First-principles data

## BaPt2P3 (P21/c), Ag substituting for Pt (site 2 of 3), 1 in 8
TPSS results
calculated HOMO-LUMO gap: 0.000 eV

## hexagonal ZrPdAs (#194), Zr-site Y (site 1 of 2), site fraction 1/16
r2SCAN+D3(BJ)-ATM results
calculated HOMO-LUMO gap: 0.000 eV

## rhombohedral La₅Y₃S₈ (#166), S-site P (next to 3 La and 3 Y), 6.25% P doping
HSE06 results
calculated HOMO-LUMO gap: 0.000 eV

## Ga3AlAs2Sb2 (Cmm2), neutral Al-on-As antisite, 32-atom cell
r2SCAN results
calculated HOMO-LUMO gap: 0.000 eV

## chalcopyrite CuInTe₂, In-site Sb, site fraction 1/8
rev-vdW-DF2 results
calculated HOMO-LUMO gap: 0.000 eV

## monoclinic Sr₂MoO₅ (#12), Sr-site Rb (6-fold site), site fraction 1/8
DSH results
calculated HOMO-LUMO gap: 4.639 eV
total spin moment per cell: 1 μB
largest single-site spin moment (m_max): 0.768 μB

## wurtzite-stannite Cu₂CdSnS₄, Cd-site Zn, site fraction 1/4
r2SCAN results
calculated HOMO-LUMO gap: 0.342 eV

## CrFeSi (F-43m)
PBEsol results
calculated HOMO-LUMO gap: 0.000 eV

## 3R beta-CuCNS (#160), Cu-site Pt, site fraction 1/8
HSE06 results
remark: doubtful: a missing or small moment may come from starting with too little spin, or none
calculated HOMO-LUMO gap: 0.000 eV

## CaAl2Te4 (Cccm), Bi substituting for Te (site 2 of 2), 1 in 16
HSE06 results
calculated HOMO-LUMO gap: 0.761 eV
total spin moment per cell: 1 μB
largest single-site spin moment (m_max): 0.343 μB

## scheelite-type SrMoO4 (I41/a), Ru substituting for Sr, 1 in 4
HISS results
calculated HOMO-LUMO gap: 3.761 eV
total spin moment per cell: 4 μB
largest single-site spin moment (m_max): 3.399 μB

## ZnInNO (Pmc21), neutral In vacancy, 32-atom cell
PBEsol results
remark: doubtful: the moment doesn't fit the electron count, so bands are partly filled on this k-mesh
calculated HOMO-LUMO gap: 0.000 eV